Calculated properties

Within GGA-PBEsol, a substitutional titanium impurity at the manganese site in L12 Ni$_3$Mn (#221) (1 in every 8 substituted) is found to have an electronic density of states near the Fermi level (within about 0.4 eV) of 1.061 states/eV per atom, a spin polarisation in the vicinity of the Fermi level of 13.80 %, a net magnetic moment of the simulation cell (spin only) of 32.11 Bohr magnetons and a largest single-site spin moment (m$_{max}$) of 3.136 Bohr magnetons.
Within r²SCAN, a substitutional palladium impurity at the cobalt site (site 2 of 2) in Pt$_2$Co$_4$MoTa (#38) (1 in every 16 substituted) is found to have an electronic density of states near the Fermi level (within about 0.4 eV) of 0.569 states/eV per atom, a spin polarisation in the vicinity of the Fermi level of 8.72 %, a net magnetic moment of the simulation cell (spin only) of 15.45 Bohr magnetons and a largest single-site spin moment (m$_{max}$) of 1.460 Bohr magnetons.
Within LAK, Mg3PdGa (Pmmn) is found to have an electronic density of states near the Fermi level (within about 0.4 eV) of 0.332 states/eV per atom.
Within PBEsol+SOC, a substitutional manganese impurity at the platinum site in L12 AlPt$_3$ (1 in every 24 substituted) is found to have an electronic density of states near the Fermi level (within about 0.4 eV) of 0.537 states/eV per atom, a net magnetic moment of the simulation cell (spin only) of 4.005 Bohr magnetons, a largest single-site spin moment (m$_{max}$) of 3.482 Bohr magnetons and a maximum absolute local orbital moment of 0.062 Bohr magnetons.
A substitutional antimony impurity at the tin site (site 5 of 7) in Sn$_7$Ge$_6$Si$_3$ (#156) (1 in every 21 substituted) was studied in LDA, where its electronic density of states near the Fermi level (within about 0.4 eV) equals 0.198 states/eV per atom.
Within LDA, NiTi$_2$ (#227) is found to have an electronic density of states near the Fermi level (within about 0.4 eV) of 1.512 states/eV per atom.
Within r²SCAN, a substitutional platinum impurity at the palladium site (10-fold site) in Pd$_7$ScP$_2$ (#139) (1 in every 35 substituted) is found to have an electronic density of states near the Fermi level (within about 0.4 eV) of 0.355 states/eV per atom.
A neutral vacancy on the cadmium sublattice (site 1 of 2) in SnCd$_4$Se$_5$ (#12) (30-atom host supercell) was studied in MS-PBEl, where its electronic density of states near the Fermi level (within about 0.4 eV) equals 0.200 states/eV per atom.
Within GGA-PBEsol, a neutral titanium-on-chromium antisite defect in CrTi$_3$ZrC$_5$ (#160) (40-atom host supercell) is found to have an electronic density of states near the Fermi level (within about 0.4 eV) of 0.290 states/eV per atom, a spin polarisation in the vicinity of the Fermi level of -0.01 %, a net magnetic moment of the simulation cell (spin only) of 1.35 Bohr magnetons and a largest single-site spin moment (m$_{max}$) of 0.386 Bohr magnetons.
Within r²SCAN+D3(BJ), a neutral tungsten-on-tantalum antisite defect (site 1 of 2) in MoWTa$_2$S$_8$ (#156) (48-atom host supercell) is found to have an electronic density of states near the Fermi level (within about 0.4 eV) of 0.288 states/eV per atom.
A neutral vacancy on the platinum sublattice (12-fold site) in InPt$_5$Ge (#123) (28-atom host supercell) was studied in r²SCAN+SOC, where its electronic density of states near the Fermi level (within about 0.4 eV) equals 0.410 states/eV per atom.
Within mBEEF, a neutral ruthenium-on-aluminum antisite defect (10-fold site) in Al$_4$PtRu (#166) (24-atom host supercell) is found to have an electronic density of states near the Fermi level (within about 0.4 eV) of 0.542 states/eV per atom.
Within vdW-DF, Ni$_8$ZrLaB$_2$ (#191) is found to have an electronic density of states near the Fermi level (within about 0.4 eV) of 0.607 states/eV per atom.
NbTi$_2$Si$_2$ (#127) was studied in LDA, where its electronic density of states near the Fermi level (within about 0.4 eV) equals 0.525 states/eV per atom.
Neutral hydrogen in an interstitial position in Ga$_2$Sc$_4$CN (#164) (32-atom host supercell) was studied in r²SCAN+SOC, where its electronic density of states near the Fermi level (within about 0.4 eV) equals 0.368 states/eV per atom.
A neutral vacancy on the magnesium sublattice in Cu$_4$Au$_5$Mg (#123) (40-atom host supercell) was studied in optB88-vdW, where its electronic density of states near the Fermi level (within about 0.4 eV) equals 0.297 states/eV per atom.